First-principles data

According to rev-vdW-DF2, a 4-atom Bi cluster on Si(100)-(2×1), with one H on each dimer atom (lowest form found, unreacted with the surface) (remark: the same calculation in r2SCAN+rVV10 missed its lab check; rests on an intact structure that is metastable against reacting with the surface) has a binding energy per atom relative to isolated adatoms (positive = bound) of 2.06 eV and an E_(N−1) + E_1 − E_N (adsorbed clusters and isolated adatom) of 3.43 eV.
At the r2SCAN+rVV10 level, Mg2 cluster adsorbed on the bare TiN(111) surface with Ti termination (lowest-energy structure found, unreacted with the surface) (remark: this method missed its lab check; the program warned about an electronic state; the slab's magnetism may be an artefact) shows a binding energy per atom relative to isolated adatoms (positive = bound) of 0.01 eV, an E_(N−1) + E_1 − E_N (adsorbed clusters and isolated adatom) of 0.03 eV, a formation energy per metal atom (reference: bulk metal) of -0.38 eV and a per-atom atomization energy of the supported cluster, to free atoms and the bare surface of 2.20 eV.
At the r2SCAN+rVV10 level, W_6 cluster on monolayer WS₂ (lowest-energy structure found, unreacted with the surface) (remark: this method missed its lab check) shows a binding energy per atom relative to isolated adatoms (positive = bound) of 3.56 eV, a formation energy per metal atom (reference: bulk metal) of 3.37 eV and a per-atom atomization energy of the supported cluster, to free atoms and the bare surface of 4.98 eV.
According to GGA-PBEsol, aluminum cluster (n = 3) on a graphene support (lowest-energy structure found, unreacted with the surface) (remark: the same calculation in r2SCAN+rVV10 missed its lab check) has a binding energy per atom relative to isolated adatoms (positive = bound) of 0.33 eV, an E_(N−1) + E_1 − E_N (adsorbed clusters and isolated adatom) of 0.92 eV, a formation energy per metal atom (reference: bulk metal) of 2.22 eV and a per-atom atomization energy of the supported cluster, to free atoms and the bare surface of 1.59 eV.
According to GGA-PBEsol, Mo_2 on the α-cristobalite SiO₂(101) surface, surface Cl concentration 4.9 nm⁻² (lowest-energy structure found, unreacted with the surface) (remark: the same calculation in r2SCAN+rVV10 missed its lab check; rests on an intact structure that is metastable against reacting with the surface) has a binding energy per atom relative to isolated adatoms (positive = bound) of 2.32 eV, an E_(N−1) + E_1 − E_N (adsorbed clusters and isolated adatom) of 4.63 eV, a formation energy per metal atom (reference: bulk metal) of 4.70 eV and a per-atom atomization energy of the supported cluster, to free atoms and the bare surface of 2.42 eV.
According to GGA-PBEsol, 3-atom Pt cluster on the Ru(0001) surface (lowest-energy structure found, unreacted with the surface) (remark: the same calculation in r2SCAN+rVV10 missed its lab check) has a binding energy per atom relative to isolated adatoms (positive = bound) of 0.31 eV, an E_(N−1) + E_1 − E_N (adsorbed clusters and isolated adatom) of 0.64 eV and a formation energy per metal atom (reference: bulk metal) of 0.27 eV.
According to RPBE, 3-atom Ta cluster on the Cu(111) surface (lowest-energy structure found, unreacted with the surface) (remark: the same calculation in r2SCAN+rVV10 missed its lab check; rests on an intact structure that is metastable against reacting with the surface) has a binding energy per atom relative to isolated adatoms (positive = bound) of 1.88 eV, an E_(N−1) + E_1 − E_N (adsorbed clusters and isolated adatom) of 3.22 eV, a formation energy per metal atom (reference: bulk metal) of 2.26 eV and a per-atom atomization energy of the supported cluster, to free atoms and the bare surface of 5.22 eV.
At the HSE06+D3(BJ)//r2SCAN+rVV10 level, Au_4 cluster on monolayer WSe₂ (lowest-energy structure found, unreacted with the surface) (remark: the same calculation in r2SCAN+rVV10 missed its lab check) shows a binding energy per atom relative to isolated adatoms (positive = bound) of 1.18 eV, a per-atom atomization energy of the supported cluster, to free atoms and the bare surface of 2.13 eV and an E_2 + E_2 − E_N (adsorbed clusters, N the total number of atoms) of 1.18 eV.
According to GGA-PBEsol, 5-atom Ir cluster on the Rh(111) surface (lowest-energy structure found, unreacted with the surface) (remark: the same calculation in r2SCAN+rVV10 missed its lab check) has a binding energy per atom relative to isolated adatoms (positive = bound) of 1.17 eV, an E_(N−1) + E_1 − E_N (adsorbed clusters and isolated adatom) of 1.78 eV, a formation energy per metal atom (reference: bulk metal) of 1.36 eV, a per-atom atomization energy of the supported cluster, to free atoms and the bare surface of 7.02 eV and an E_3 + E_2 − E_N (adsorbed clusters, N the total number of atoms) of 2.18 eV.
At the r2SCAN+rVV10 level, a 3-atom Ru cluster on hydroxylated α-Al₂O₃(0001), with 15.3 bridging OH per nm² (lowest-energy structure found, unreacted with the surface) (remark: this method missed its lab check; rests on an intact structure that is metastable against reacting with the surface) shows a binding energy per atom relative to isolated adatoms (positive = bound) of 1.83 eV and an E_(N−1) + E_1 − E_N (adsorbed clusters and isolated adatom) of 2.88 eV.
According to GGA-PBEsol, Pd_4 on clean tetragonal W₂N(001) (β-Mo₂N structure) (lowest-energy structure found, unreacted with the surface) (remark: the same calculation in r2SCAN+rVV10 missed its lab check; the surface is metastable, as it has a lower form) has a binding energy per atom relative to isolated adatoms (positive = bound) of -0.13 eV, a formation energy per metal atom (reference: bulk metal) of -0.27 eV and a per-atom atomization energy of the supported cluster, to free atoms and the bare surface of 4.71 eV.
At the GGA-PBEsol level, 3-atom In cluster on a free-standing MoS₂ monolayer with 1/16 of the top-layer S atoms removed (lowest-energy structure found, unreacted with the surface) (remark: the same calculation in r2SCAN+rVV10 missed its lab check; each separated part has a vacancy of its own; a much lower form may have been missed; the flat form isn't level) shows a binding energy per atom relative to isolated adatoms (positive = bound) of -0.14 eV and an E_(N−1) + E_1 − E_N (adsorbed clusters and isolated adatom) of -0.18 eV.
At the rev-vdW-DF2 level, 2-atom Al nanocluster on adsorbate-free beta-Si₃N₄(0001) (lowest-energy structure found, unreacted with the surface) (remark: the same calculation in r2SCAN+rVV10 missed its lab check; the surface is metastable, as it has a lower form) shows a binding energy per atom relative to isolated adatoms (positive = bound) of -0.34 eV, an E_(N−1) + E_1 − E_N (adsorbed clusters and isolated adatom) of -0.68 eV, a formation energy per metal atom (reference: bulk metal) of -0.80 eV and a per-atom atomization energy of the supported cluster, to free atoms and the bare surface of 4.15 eV.
According to GGA-PBEsol, Rh_5 cluster on monolayer MoTe₂ (lowest-energy structure found, unreacted with the surface) (remark: the same calculation in r2SCAN+rVV10 missed its lab check) has a binding energy per atom relative to isolated adatoms (positive = bound) of 0.67 eV, an E_(N−1) + E_1 − E_N (adsorbed clusters and isolated adatom) of 0.76 eV, a formation energy per metal atom (reference: bulk metal) of 2.08 eV and a per-atom atomization energy of the supported cluster, to free atoms and the bare surface of 4.60 eV.
According to GGA-PBEsol, a 3-atom Ni cluster on bare cubic TaN(100), distorted (lowest form found, unreacted with the surface) (remark: the same calculation in r2SCAN+rVV10 missed its lab check; a soft, vacancy-free slab, unlike the real crystal) has a binding energy per atom relative to isolated adatoms (positive = bound) of 0.50 eV, an E_(N−1) + E_1 − E_N (adsorbed clusters and isolated adatom) of 0.66 eV, a formation energy per metal atom (reference: bulk metal) of 1.00 eV and a per-atom atomization energy of the supported cluster, to free atoms and the bare surface of 4.46 eV.
At the GGA-PBEsol level, 4-atom Zn cluster on the W(110) surface (lowest-energy structure found, unreacted with the surface) (remark: the same calculation in r2SCAN+rVV10 missed its lab check) shows a binding energy per atom relative to isolated adatoms (positive = bound) of 0.20 eV, an E_(N−1) + E_1 − E_N (adsorbed clusters and isolated adatom) of 0.34 eV, a formation energy per metal atom (reference: bulk metal) of -0.44 eV, a per-atom atomization energy of the supported cluster, to free atoms and the bare surface of 2.03 eV and an E_2 + E_2 − E_N (adsorbed clusters, N the total number of atoms) of 0.44 eV.